Computed values

MS-B86bl gives Al10Pt2WMoNb2 [Fmm2] an electronic density of states near the Fermi level (within about 0.4 eV) of 0.434 states/eV per atom.
DFT-r2SCAN gives a Ga_Al center in AlNbZrC [P63mc] (1 of 8 replaced) an electronic density of states near the Fermi level (within about 0.4 eV) of 0.335 states/eV per atom.